First-principles data

According to PBEsol on r²SCAN+rVV10 geometries, perovskite-type CaTiO3 in which barium replaces 1 of the calcium atoms and zirconium replaces 1 of the titanium atoms in 8 formula units (single stress-free SQS cell, P1, axes apc ≤ bpc ≤ cpc) (remark: not checked against measurements) has an average a-axis dynamical effective charge of calcium of 2.52 e, an avg. Ca Born effective charge (BEC, bb component) of 2.53 e, a mean Z*cc(Ca) of 2.53 e, an average a-axis dynamical effective charge of barium of 2.64 e, an avg. Ba Born effective charge (BEC, bb component) of 2.85 e and a mean Z*cc(Ba) of 2.67 e. According to PBEsol on r²SCAN+rVV10 geometries, perovskite CaTiO3 with 1 Mg_Ti and 2 Nb_Ti substitutions in 8 formula units (zero-stress geometry in P1, lowest-energy atomic arrangement found, axes chosen so that apc ≤ bpc ≤ cpc) (remark: not checked against measurements) has an average a-axis dynamical effective charge of calcium of 2.43 e, an avg. Ca Born effective charge (BEC, bb component) of 2.48 e, a mean Z*cc(Ca) of 2.46 e, an average a-axis dynamical effective charge of titanium of 6.78 e, an avg. Ti Born effective charge (BEC, bb component) of 6.73 e and a mean Z*cc(Ti) of 6.10 e.